HSE06 on r2SCAN geometries run on a-In-Zn-O (cation ratio In:Zn = 2:1), In atom (bonded to 5 O; to 6 O without the defect; 2.54 Å from the defect) at an O vacancy (charge +2; the missing O was bonded to 4 In; nearest metals In at 2.1 Å, In at 2.3 Å, In at 2.5 Å, In at 2.6 Å and In at 3.3 Å) (remark: such values missed their lab check, which had only other elements; a learned potential made the glass) finished: ¹¹⁵In NQCC (C_Q) = 289 MHz
r²SCAN run on GaAl7N8 [Cm], Pd on Al's site, an ordered alloy, on the 2a site with 4 N neighbours at a mean 1.90 Å (remark: the spin is unsure) finished: no. of unpaired e⁻ (charge +2) = 1, no. of unpaired e⁻ (charge +1) = 2, no. of unpaired e⁻ (charge 0) = 3, no. of unpaired e⁻ (charge -1) = 2, no. of unpaired e⁻ (charge -2) = 1, no. of unpaired e⁻ (charge -3) = 0.0
HISS run on Ga vacancy (V_Ga) near the Al2O3/Ga-terminated GaAs(001) interface, distance into GaAs from interface 1 of 0.8 Å, interface 1 being the upper (001) face of GaAs with cation termination, against Al2O3, neighbours 2 As + 2 O (remark: one site in one model; shallow levels aren't counted; includes a wider rearrangement of the stack) finished: stable charge state at the VBM of GaAs = 1 e, stable charge state at the CBM of GaAs = -3 e
LAK with a full core hole on r2SCAN geometries run on low-density a-InGaZnO4 (ρ = 4.75 g/cm³), O atom (neighbours Ga at 1.83 Å (which has 4 O), Ga at 1.93 Å (5 O), Ga at 1.99 Å (5 O); 2.71 Å from the defect) at an O vacancy (charge +2; the missing O was bonded to 1 In and 2 Ga; nearest metals In at 2.0 Å, Ga at 2.7 Å, Ga at 3.0 Å, Ga at 3.2 Å and Ga at 3.7 Å), smeared by 1 eV, energy axis anchored to the peak position measured for ZnO (remark: not checked against measurements; a learned potential made the glass; includes a lasting rearrangement of the glass) finished: σ_peak (O K-edge absorption, 1st of 4 peaks) = 1.15 Mb, O K-edge absorption cross section at the 2nd of 4 peaks = 0.73 Mb, oxygen K-edge X-ray absorption cross section at peak 3 of 4 = 0.71 Mb, O K-edge XAS peak cross-section (peak 4 of 4) = 0.42 Mb
HSE run on nitrogen-vacancy–hydrogen complex near the interface of SiO2-capped polar GaN, N-face GaN(000-1)/SiO2, interface no. 2, 5.9 Å on the GaN side (remark: one site in one model) finished: net spin moment, q = +1 = 1 μB, d_min of the H atom (bond to Ga, q = +1) = 1.744 angstrom, IAO partial charge on H (charge state +1) = -0.14 e, highest Hirshfeld atomic spin density, on Ga, q = +1 = 0.24 μB
r2SCAN ΔSCF on r2SCAN+rVV10 geometries run on fluorinated (001)-oriented m-HfO2 slab with 7.6 bridge-bonded F atoms per nm², surface Hf atom (bonded to 4 O and 2 F, and to N of the adsorbate; 1.0 Å below the adsorbate-free surface's top heavy atom) beside intact adsorbed aniline, surface coverage 0.95 nm⁻² (remark: its lab check passed, but had no case like this; one of several forms of this termination; the surface is metastable, as it has a lower form; less sure for a transition metal in a compound) finished: Hf 4f7/2 core-level shift with respect to the substrate line = -0.04 eV, initial-state component of the Hf 4f7/2 binding energy shift with respect to the substrate line = -0.24 eV, screening component of the substrate-referenced hafnium 4f7/2 binding-energy shift = 0.20 eV
ωB97M-V//r2SCAN+rVV10 run on bare MgO(100), ligand transfer O* + TaF5 → O-TaF4* + F*, which hands F to a top Mg atom (originally bonded to 5 O), 1.41 nm² cell (remark: not checked against measurements; a halogen has also taken the site of a surface O) finished: energy change of reaction from isolated reactants to product, best site found = -3.98 eV
optB86b-vdW run on WSe2 monolayer supported on a polar α-In2Se3-like Ga2Se3 monolayer, WSe2 (2×2) rotated 30° on the six-coordinate face of the polar monolayer (√3×√3), the latter strained to match and polarized away from the interface (remark: not checked against measurements) finished: electric potential of the vacuum above relative to the vacuum below = -0.986 V
r2SCAN on HSE06 geometries run on rutile TiO2 [P42/mnm], Tc on Ti's site, charge +2, spin 1/2, about C2 symmetry, nucleus: O with 1 Tc at 1.74 Å and 2 Ti at 2.20 Å, 1.74 Å from the atom with the most spin finished: ¹⁷O nuclear quadrupole coupling e²Qq/h = -0.70 MHz, local spin population from Voronoi analysis = -0.029 electrons
GGA-PBEsol run on diffusion of the pair of substitutional Sn and a vacancy on Ni sites along the Σ5 (310)[001] symmetric tilt grain boundary in CsCl-type NiAl (remark: not checked against measurements) finished: defect segregation energy, E_seg, from the NiAl bulk to the boundary (negative for attraction) = -2.83 eV
GGA-PBEsol run on Ir [Fm-3m], solute Co on the (111) surface, unreconstructed, with the B step (close-packed, with a triangular microfacet), on the vicinal (332) surface with terraces 12.5 Å wide, one Co per 8.1 Å of step, with Co attached to the step as an adatom finished: atomic magnetic moment of cobalt = 1.8 μB
rev-vdW-DF2 run on atomic carbon adsorbed on the Al–Ru-terminated (110) surface of RuAl, 1.3 C/nm², most stable site (remark: this method missed its lab check on pure metals) finished: energy of adsorption per C atom from CH4 gas, releasing 2 H2 to the gas phase (negative for an exothermic reaction) = 1.20 eV
ωB97M-V/SMD//B3LYP-D4 run on cleavage of the Si–C bond of Si(OSiH3)(OH)2–CH3, a molecular model of a low-κ organosilicate dielectric, by a pair of HF molecules in water, associative reaction path, 1 M etchant as a preformed complex, 3 added explicit waters (remark: this method missed its lab check) finished: ΔG‡ at 25 °C (maximum rise in G from the reactants or any prior minimum) = 170.9 kJ mol⁻¹, log₁₀(k_TST/s⁻¹) per bond (25 °C, [preassociated etchant] = 1 M) = -17.2
BEEF-vdW on rescaled rev-vdW-DF2 geometries run on outward diffusion of N at the Mo(100) surface, the most weakly bound atom of an adsorbed layer of 5.0 N atoms/nm² (4 per cell), with the others left on the surface, from its most stable site up to 2.15 Å deep to that on the surface (remark: not checked against measurements) finished: overall activation energy (no ZPE) = 0.08 eV
LAK with a full core hole on r2SCAN geometries run on amorphous Ga-Zn oxide (Ga:Zn = 2:1), O atom (neighbours Ga at 1.83 Å (which has 4 O), Ga at 1.87 Å (5 O), Zn at 1.95 Å (4 O)), defect-free, quenched sample 1, 1 eV broadening, energy scale calibrated to ZnO's measured peak (remark: such values missed their lab check; a learned potential made the glass) finished: O K-edge onset energy (σ = 0.25 Mb) = 532.63 eV, centroid energy of the O K-edge absorption spectrum between 528 and 548 eV = 538.48 eV, 1st peak energy in O K-XANES (of 2 peaks) = 534.8 eV, O K-edge XAS peak position (peak 2 of 2) = 540.0 eV
HISS run on 4H-silicon carbide, S–N complex (S_C–N_i), C(h) site, total magnetization 1 μ_B (q = 0) and 0 μ_B (q = -1), metastable structure at q = 0 (remark: one charge is never the lowest (negative U)) finished: ΔQ (0/-1) = 1.21 amu^½ Å, largest single-atom relaxation between charge states 0 and -1 = 0.10 angstrom